Computed values

At the r2SCAN level, Cu5ScO4 [Pc] shows a mean atomic volume of 11.6 Å³/atom.
At the r2SCAN+rVV10 level, a PbBiFeMoO6F(31-2) slab [Cc] (remark: may be polar) shows an E_surf of 0.35 J/m².
According to HSE06, chromium(II) sulfide [C2/c] has a theoretical E_g^dir of 1.86 eV.
At the r2SCAN level, Fe3Co2Al8 [I-43m] shows a mean atomic volume of 12.9 Å³/atom.
According to r2SCAN, Zr2Mo2Si [P-1] has an E_form of -0.47 eV per atom.
According to r2SCAN+rVV10, Bi2TiTe5 [P-3] (ISPIN = 1) has a mean atomic volume of 33.8 Å³/atom.
According to r2SCAN, InGa2AlO6 [P21/c] has an E_form of -2.32 eV per atom.
At the r2SCAN+rVV10 level, Pr2Cd3Sb4 [Cmcm] (ISPIN = 1) shows a mean atomic volume of 26.5 Å³/atom.
According to r2SCAN, LaMg3N3 [Pnma] has an E_form of -0.97 eV per atom.
According to r2SCAN, ZrNb2O7 [C2/c] has a mass per unit volume of 5.21 g/cc, a decomposition energy (negative if stable) of 18 meV atom⁻¹ and an E_coh of 6.97 eV per atom.
According to r2SCAN, MgGa2SiO6 [P21/c] has a mean atomic volume of 10.3 Å³/atom.
At the r2SCAN level, TbTiTaN4 [Cmc21] shows a mass per unit volume of 9.20 g/cc, a decomposition energy (negative if stable) of 4 meV atom⁻¹ and a N(E_F) of 0.02 per eV per atom.